At the r2SCAN+rVV10 level, the band of the Ru-Ti stretch of Ti bonded to three Cl and Ru (mixed with the Ti-Cl stretch of Cl bonded to two Ru and Ti; one mode per cell) at the reacting site after the step TiCl4 → TiCl3* + Cl* on uncovered (0001) face of ruthenium (simulation cell of 1.0 nm²) (remark: such values missed their lab check in r2SCAN+rVV10; the product may have lower forms) shows an ω_harm of 319 cm⁻¹.